Simulation summary

At the transition-state theory on optB88-vdW//r2SCAN+rVV10 level, the reaction O-H* + Hf(MeCp)2Me(OMe) → O-Hf(MeCp)2(OMe)* + CH4 (Hf(MeCp)2Me(OMe) = methoxo(methyl)bis(methylcyclopentadienyl)hafnium) at a full inhibitor layer of trimethoxy(propyl)silane (bound by Si(nPr)(OMe)3 + H* → SiC5H13O2* + CH4O; 2.8 per nm²) on amorphous SiO2 with 4.1 OH per nm² (1.45 nm² cell, gas at 10 Pa) (remark: not checked against measurements; a structure isn't fully relaxed; from a constrained structure, not a true saddle; one patch of a glass that a learned potential made; the final products' energy is unknown; the slab has a lower form; with estimated vibrations) shows a log10(r_net / s⁻¹) per site at 150 °C, competing reactions neglected of -42.7, a log10(r_net / s⁻¹) per site at 250 °C, competing reactions neglected of -35.2 and a log10(r_net / s⁻¹) per site at 350 °C, competing reactions neglected of -30.2.
At the LDA on r2SCAN+rVV10 geometries level, Y on the Hf sublattice at the 180° domain boundary on (110) in polar orthorhombic Hf0.5Zr0.5O2 (Pca2_1, No. 29) (with the tetragonal pattern reversed and the polar layers in register, cations ordered in planes that alternate along c, charge -1, defect at (0.5, 0.5, 0) of the non-polar parent's cell, one defect per 74 Å² of wall) (remark: not checked against measurements; uncorrected for its images' field, which can attract the wall) shows an energy of attraction between the defect and the domain wall (negative if they repel) of 0.106 eV and a magnitude of the defect energy difference between the two domains of 0.000 eV.
At the B2GP-PLYP-D3(BJ)//ωB97X-D3(BJ) level, the gas-phase dissociative electron attachment e⁻ + GeCl2(OMe) → GeCl2⁻ + OCH3 (remark: not checked against measurements) shows a thermochemical threshold at 0 K of 0.32 eV.
At the rev-vdW-DF2 level, CH2CH* + O* -> C2H2* + OH* on Ru (10-15) (remark: this method missed its lab check) shows an activation energy E_a (reference: reactants adsorbed separately) of 1.35 eV.
At the r2SCAN+rVV10 level, tetragonal (P42/nmc) HfO2 co-doped with Gd on 12.5% and Ge on 6.25% of the cation sites, with compensating vacancies on 3.12% of the O sites (stress-free, one quasi-random Hf26Gd4Ge2O62 cell) (remark: this method missed its lab check; the tetragonal cell is distorted, and is tetragonal only on average) shows a relative energy with respect to the ferroelectric Pca2_1 phase of -42.2 meV per formula unit.
According to transition-state theory on rev-vdW-DF2//r2SCAN+rVV10, the reaction Si-H* + MoCl5 → Si-Cl* + MoHCl4 at a full inhibitor layer of butylphosphonic acid (bound by BuPO3H2 + H* → PC4H10O3* + H2; 5.1 per nm²) on H-terminated Si(100)-(2×1), one H per surface dimer atom (1.18 nm² cell, gas at 10 Pa) (remark: not checked against measurements; a surface atom is drawn up, over an unknown barrier; from a constrained structure, not a true saddle; other bonds change too; the final products' energy is unknown; with estimated vibrations) has a log10(r_net / s⁻¹) per site at 250 °C, competing reactions neglected of -23.0, a log10(r_net / s⁻¹) per site at 400 °C, competing reactions neglected of -17.9 and a log10(r_net / s⁻¹) per site at 550 °C, competing reactions neglected of -14.7.
According to HSE06 (relaxed in HSE06), hydrogen interstitial (H_i) in amorphous In2O3 (180-atom sample no. 4, Fermi level at the conduction band minimum, against ½H2) (remark: a learned potential made the glass; the activation energy is too high, to judge by measurements) has an E_f + E_m (lowest formation energy, long-range migration barrier), q = +1 of -0.34 eV.
According to r2SCAN+rVV10, the etch step *Au + *F → AuF(g) (the Au is an adatom, and takes F from the terrace) on Au(111) whose terrace holds 0.9 F atoms per nm² (1.16 nm² cell) has a TS Bader partial charge on the reacting F atom of -0.67 e.
At the HISS level, V_O near the a-HfO2/a-SiO2 interface (2.7 Å into the amorphous HfO2 from interface 1, total charge 0, reaction: the O vacancy + H2 → 2 H on its cations) (remark: one path at one site in one model; an end point may not be fully relaxed; more than one step, with one saddle converged; not checked against measurements) shows an E_TS − E(site⁰) − E(H2, gas) of 1.80 eV.
According to scalar-relativistic PBE0, the arsenic–rhenium neutral-atom pair in isolation (lowest electronic state found, relative to the separate atoms) (remark: not checked against measurements; lacks spin-orbit coupling, which matters here) has an interaction energy at a separation of 1 Å of 188.9 eV, an interaction energy at a separation of 1.1 Å of 119.5 eV, an interaction energy at a separation of 1.2 Å of 76.65 eV, an interaction energy at a separation of 1.3 Å of 48.78 eV, an interaction energy at a separation of 1.4 Å of 30.24 eV and an interaction energy at a separation of 1.5 Å of 17.55 eV.
At the LC-ωPBE-D3(BJ)/SMD//B3LYP-D4 level, borosilicate glass B-O scission by OH⁻ (aqueous, cluster model B(OH)F-OSi(OH)3) (3 further explicit waters, etchant at 1 mol/L, associative path) (remark: this method missed its lab check) shows a Gibbs free energy barrier at 25 °C (largest rise from the reactants or any preceding minimum) of 69.0 kJ/mol and a decadic logarithm of the Eyring–Polanyi rate per bond in s⁻¹ at 25 °C with etchant at 1 mol dm⁻³ of 0.7.
At the r²SCAN level, a Ga atom (bonded to 4 O and 1 H; to 4 O without the defect; 1.71 Å from the defect) at an O vacancy holding two H (charge +2; as one H on metal and a hydroxyl; the missing O was bonded to 1 In, 1 Ga and 2 Zn; nearest metals Ga at 1.8 Å, Zn at 2.1 Å, In at 2.3 Å, Zn at 2.5 Å and Zn at 3.3 Å) in amorphous InGaZnO4 (cooled at 270 K/ps) (remark: such values missed their lab check; a learned potential made the glass) shows a ⁷¹Ga NMR quadrupolar coupling parameter C_Q of 15.2 MHz and an EFG asymmetry parameter η of 0.41.
According to ωB97M-V/C-PCM//B3LYP-D4, the wet-etch step in which aqueous OH⁻ breaks the Si-N bond of the SiCN cluster model Si(CH3)3-NHSiH3 (3 further explicit waters, etchant at 1 mol/L, associative path) (remark: this method missed its lab check; the change with temperature is unreliable; ωB97M-V's Si-N barriers are far below those from measured etch rates) has a decadic logarithm of the Eyring–Polanyi rate per bond in s⁻¹ at 80 °C with etchant at 1 mol dm⁻³ of -2.9.
At the r²SCAN level, one H atom captured by the Al monovacancy in Ni2Al3 in P-3m1 (the lowest of the inequivalent Al sites, H next to 1 Ni) shows a ħω_min of the three H normal modes (frozen host) of 38 meV, a ħω_2 of H in the frozen host (ω_1 ≤ ω_2 ≤ ω_3) of 38 meV and a highest vibrational mode energy ħω of H (host atoms fixed) of 232 meV.
At the RPBE on r2SCAN geometries level, interstitial Co in Ti3SiC2 in P63/mmc (remark: not checked against measurements) shows a solution energy of Co relative to bulk Co of 0.48 eV.
According to r2SCAN + T-matrix and Boltzmann transport, As incorporated on the O sublattice (AsO) in m-HfO2 (threefold O site, charge -1, As relaxed off the site, no free-carrier scattering, 1e20 defects/cm³, 300 K, relaxation-time approximation) (remark: this method missed its lab check on dopants that give free carriers; the defect's scattering is probably a little low; the host's anharmonic force constants fit less well than usual) has a frequency below which phonons carry 50% of the heat of 2.0 THz and a phonon MFP Λ at κ_cum/κ_L = 50% of 31 nm.